First-principles data

The reaction SiH3Cl(g) → SiH3* + Cl* (dissociative adsorption) at two neighbouring atoms of a step's edge (bare Si and bare Si) on otherwise hydrogen-terminated Si(001) 2x1 surface with non-rebonded SB-type steps (4.73 nm² cell) was studied in rev-vdW-DF2//r2SCAN+rVV10 (remark: r2SCAN+rVV10 missed its lab check on barriers; a spin crossing wasn't calculated), where its ΔE‡ (from the adsorbed state) equals 0.14 eV, its saddle-point energy relative to the separated reactants equals -0.16 eV, its reverse activation energy equals 2.18 eV and its overall kinetic barrier (largest cumulative energy climb between any state and a later one) equals 0.14 eV.

Within HSE06-D3(BJ)//r2SCAN+rVV10, the reaction SiH4 → SiH3* + H* on amorphous SiO2 after drying, with exposed, strained Si and a free OH coverage of 1.4 per nm² (1.45 nm² cell) (remark: r2SCAN+rVV10 missed its lab check on barriers; one patch of a glass that a learned potential made; the slab has a lower form) is found to have a barrier height measured from the adsorbed state of 0.38 eV and an E_TS − E(separated reactants) of -0.02 eV.

The reaction SiH3CH3(g) → SiH2CH3* + H* (dissociative adsorption; SiH2CH3 goes to the C atom and H to the Si atom) at the two atoms of one dimer (bare Si and bare C) on clean Si(001)-2×1 (2.36 nm² cell) was studied in rev-vdW-DF2//r2SCAN+rVV10 (remark: r2SCAN+rVV10 missed its lab check on barriers), where its ΔE‡ (from the adsorbed state) equals 0.12 eV, its saddle-point energy relative to the separated reactants equals -0.24 eV, its reverse activation energy equals 1.89 eV and its overall kinetic barrier (largest cumulative energy climb between any state and a later one) equals 0.12 eV.

The reaction BuPO3H2 → O2P(OH)Bu* + H* (by O-H scission; BuPO3H2 = butylphosphonic acid) on a-HfO2 (6.7 OH/nm²) (1.19 nm² cell) was studied in r2SCAN+rVV10 (remark: this method missed its lab check on barriers; a lower path may exist; one patch of a glass that a learned potential made), where its barrier height measured from the adsorbed state equals 0.00 eV and its E_TS − E(separated reactants) equals -2.20 eV.

Within RPBE//r2SCAN+rVV10, the reaction H* + H* → H2(g) (recombinative desorption) at neighbouring atoms of two dimers in one row (Si-H and Si-H) on H-passivated Si(001)-(2×1) with one Ge atom immediately below the reaction site (2.36 nm² cell) (remark: r2SCAN+rVV10 missed its lab check on barriers) is found to have a forward activation energy of 2.12 eV, a reverse barrier from the adsorbed products of 0.00 eV and an overall kinetic barrier for reaction and desorption (largest cumulative climb between any state and a later one) of 2.12 eV.

The reaction NH2* + H2S → SH* + NH3 (surface group's replacement) on β-Si3N4(10-10) with 4.5 NH2 and 4.5 NH per nm² (1.32 nm² cell) was studied in HSE06-D3(BJ)//r2SCAN+rVV10 (remark: not checked against measurements), where its activation energy referenced to an intermediate equals 0.99 eV, its saddle-point energy relative to the separated reactants equals 0.40 eV, its reverse barrier from the adsorbed products equals 0.74 eV and its overall kinetic barrier for reaction and desorption (largest cumulative climb between any state and a later one) equals 0.99 eV.

Within rev-vdW-DF2//r2SCAN+rVV10, the reaction Mo(MeCp)(CO)2(NO) → Mo(MeCp)(CO)(NO)* + CO* (Mo(MeCp)(CO)2(NO) = dicarbonyl(methylcyclopentadienyl)(nitrosyl)molybdenum) on bare Ru(0001) (1.01 nm² cell) (remark: r2SCAN+rVV10 missed its lab check on barriers; a structure isn't fully relaxed) is found to have a barrier height measured from the adsorbed state of 0.50 eV and an E_TS − E(separated reactants) of -3.79 eV.

Within RPBE//r2SCAN+rVV10, the etch step HCl(g) → Cl (on 3 Cu) + H (on 3 Cu) (HCl breaking its H-Cl bond) on bare copper (111) facet (0.88 nm² cell) (remark: not checked against measurements) is found to have a barrier height measured from the adsorbed state of 0.41 eV, a transition-state energy vs. reactants at infinite separation of 0.53 eV, a reverse activation energy of 1.14 eV and an overall barrier height, max(E_j − E_i) for state j after state i of 0.53 eV.

Within HSE06-D3(BJ)//r2SCAN+rVV10, the reaction MoF6 → MoF5* + F* (with one of the surface's OH pulled off it and onto the Mo, so that the unit has no bond to the surface) on native oxide of molybdenum, modeled as amorphous MoO3 with 4.1 OH per nm² (1.46 nm² cell) (remark: r2SCAN+rVV10 missed its lab check on barriers; from a constrained structure, not a true saddle; one patch of a glass that a learned potential made) is found to have a barrier height measured from the adsorbed state of 0.26 eV and an E_TS − E(separated reactants) of 0.23 eV.

Within r2SCAN+rVV10, the reaction Si-Si + H2 → Si-H + H-Si of one molecule with one Si-Si bond in silicon (amorphous, hydrogenated, 10 at.% H, cell formula H12Si108) (at one 2.36 Å bond picked as typical, with the attacked Si bonded to 4 Si, and the leaving Si to 4 Si at angles of 88°, 102° and 111° to the bond) (remark: barely checked against measurements; a learned potential made the glass; other bonds change too; probably about 0.2 eV too low, to judge by coupled cluster on molecules) is found to have a reaction barrier measured from the molecule's most stable state beside the bond of 1.55 eV.

The etch step CH3F(g) → CH3 (on 1 O) + F (on 1 Ti) (CH3F breaking its C-F bond) on clean anatase TiO2(101) (1.16 nm² cell) was studied in r2SCAN+rVV10 (remark: not checked against measurements), where its barrier height measured from the adsorbed state equals 1.56 eV, its transition-state energy vs. reactants at infinite separation equals 0.90 eV and its reverse activation energy equals 2.20 eV.

The reaction HfCp2Me2 → Hf(C5H5)2Me* + Me* (HfCp2Me2 = bis(cyclopentadienyl)dimethylhafnium) on amorphous Al2O3 with 7.2 OH per nm² (1.11 nm² cell) was studied in rev-vdW-DF2//r2SCAN+rVV10 (remark: r2SCAN+rVV10 missed its lab check on barriers; includes a surface proton's move; one patch of a glass that a learned potential made; other bonds change too; the slab has a lower form), where its barrier height measured from the adsorbed state equals 1.21 eV.

The etch step (*Ge)2(*GeH)Ge(SH) + HF(g) + HF(g) → (*Ge)2(*GeH)GeF + HF(g) + H2S(g) (HF replacing SH, with a second HF as the proton's relay) on SH/H-terminated Ge(100)-(2×1), one SH and one H per dimer, with the SH groups all on one side of the row (at a site where one Ge atom starts bonded to S at 2.26, Ge at 2.45, Ge at 2.46, Ge at 2.50 Å, 1.28 nm² cell) was studied in rev-vdW-DF2//r2SCAN+rVV10 (remark: r2SCAN+rVV10 missed its lab check on barriers), where its barrier height measured from the adsorbed state equals 0.70 eV, its transition-state energy vs. reactants at infinite separation equals -0.12 eV, its reverse barrier from the adsorbed products equals 0.40 eV and its overall barrier height with desorption, max(E_j − E_i) for state j after state i equals 0.98 eV.

The reaction Si-H + NH3 → Si-NH2 + H2 of one molecule with one Si-H bond in amorphous hydrogenated silicon nitride (SiN:H) with 20 atomic percent hydrogen (simulation cell Si44N62H26) (at one 1.48 Å bond picked as typical, with the attacked Si bonded to H at 1.48, N at 1.73, N at 1.74 and N at 1.81 Å, and the leaving H to 1 Si) was studied in r2SCAN on r2SCAN+rVV10 geometries (remark: barely checked against measurements; the glass is a bond-switching model; probably about 0.2 eV too low, to judge by coupled cluster on molecules), where its reaction barrier measured from the molecule's most stable state beside the bond equals 2.04 eV.

The reaction [C2H5O]* + Ru(PhEt)(Et-chd) → [C2H5O]Ru(PhEt)* + Et-chd (Ru(PhEt)(Et-chd) = (1-ethyl-1,4-cyclohexadiene)(ethylbenzene)ruthenium) at a full inhibitor layer of ethanol (bound by EtOH → C2H5O* + ½ H2; 6.7 per nm²), less one molecule per cell, on clean TiN(100) surface (1.78 nm² cell) was studied in r2SCAN+rVV10 (remark: not checked against measurements; from a constrained structure, not a true saddle; its electronic state is in doubt), where its barrier height measured from the adsorbed state equals 4.13 eV.